Computed values

4H-carborundum, beryllium-for-carbon substitution (Be_C), 1×10²⁰ cm⁻³ defects of charge -2 on quasi-cubic C sites of the 4H lattice, mean over crystal directions, ignoring scattering by free carriers
functional: HSE06 (partly with r²SCAN force constants) + T-matrix and Boltzmann transport
remark: the same calculation in r2SCAN missed its lab check on dopants that give free carriers; the defect's scattering is probably a little low; the change in the bonds probably reaches beyond the atoms calculated
lattice thermal conductivity at 300 K (with only the defect's force-constant change): 286 W/(m K)

gallium monoarsenide (GaAs), hydrogen-for-arsenic substitution (H_As), 1×10²⁰ cm⁻³ defects in the -2 charge state, H displaced on relaxation into an interstitial–vacancy-like pair, without phonon–carrier scattering
functional: PBEsol (partly with r²SCAN force constants) + T-matrix and Boltzmann transport
remark: the same calculation in r2SCAN missed its lab check on dopants that give free carriers; the defect's scattering is probably a little low; may not be converged in the phonon mesh; from a small supercell, whose images affect the defect strongly; rough, as an atom is too loosely held to be harmonic; rough, as it relaxed to another structure than r2SCAN's; that move may be an artifact of one k-point; rough, as its distortion may be an artifact of one k-point
lattice thermal conductivity at 300 K (with only the defect's force-constant change): 9.62 W/(m K)

aluminium nitride (AlN), manganese-for-aluminum substitution (Mn_Al), 1 × 10^20 defects per cm^3, each with charge -1 and 5 unpaired electrons, no phonon scattering by free carriers
functional: PBEsol (partly with r²SCAN force constants) + T-matrix and Boltzmann transport
remark: the same calculation in r2SCAN missed its lab check on dopants that give free carriers; the defect's scattering is probably a little low; leaves out scattering by the defect's spin or reorientation
lattice thermal conductivity at 300 K (perpendicular to c): 157 W/(m K)
lattice thermal conductivity at 300 K (along c): 151 W/(m K)

IGZO (ZnInGaO4) (R3m, No. 160), antimony-for-zinc substitution (Sb_Zn), ordered structure, charge state +3, phonon-carrier scattering neglected, defect concentration 1×10²⁰ cm⁻³, directionally averaged
functional: HSE06 (partly with r²SCAN force constants) + T-matrix and Boltzmann transport
remark: the same calculation in r2SCAN missed its lab check on dopants that give free carriers; the real, disordered material conducts heat much less well
lattice thermal conductivity at 300 K (with only the defect's mass change): 22.7 W/(m K)

corundum-type gallium sesquioxide, sodium-for-gallium substitution (Na_Ga), [defect] = 1×10²⁰ cm⁻³, q = -2, ignoring scattering from mobile carriers
functional: PBEsol (partly with r²SCAN force constants) + T-matrix and Boltzmann transport
remark: the same calculation in r2SCAN missed its lab check on dopants that give free carriers; the defect's scattering is probably a little low
lattice thermal conductivity at 300 K (perpendicular to c): 14.0 W/(m K)
lattice thermal conductivity at 300 K (along c): 14.6 W/(m K)

α-aluminum(III) oxide, copper in an interstitial position (Cu_i), [defect] = 1×10²⁰ cm⁻³, q = +1, ignoring scattering from mobile carriers
functional: HSE06 (partly with r²SCAN force constants) + T-matrix and Boltzmann transport
remark: the same calculation in r2SCAN missed its lab check on dopants that give free carriers; the defect's scattering is probably a little low
lattice thermal conductivity at 300 K (perpendicular to c): 27.8 W/(m K)
lattice thermal conductivity at 300 K (along c): 29.7 W/(m K)

C (Fd-3m), Sb on C's site, neutral, 1 unpaired electron, 1e20 defects/cm³
functional: PBEsol (partly with r²SCAN force constants) + T-matrix and Boltzmann transport
remark: the same calculation in r2SCAN missed its lab check; leaves out scattering by the defect's spin or reorientation; rough, as its electronic state depends on the k-points; the force constants are rough; sensitive to a small gap between the defect's levels
lattice thermal conductivity at 300 K (with only the defect's mass change): 526 W/(m K)
lattice thermal conductivity at 300 K (with only the defect's force-constant change): 818 W/(m K)

elemental silicon (Si), lithium in an interstitial position (Li_i), [defect] = 1×10²⁰ cm⁻³, q = +1, ignoring scattering from mobile carriers
functional: PBEsol (partly with r²SCAN force constants) + T-matrix and Boltzmann transport
remark: the same calculation in r2SCAN missed its lab check on dopants that give free carriers
lattice thermal conductivity at 300 K (free paths limited by boundaries to 20 nm): 13.1 W/(m K)
lattice thermal conductivity at 300 K (free paths limited by boundaries to 100 nm): 29.0 W/(m K)
lattice thermal conductivity at 300 K (free paths limited by boundaries to 1000 nm): 58.2 W/(m K)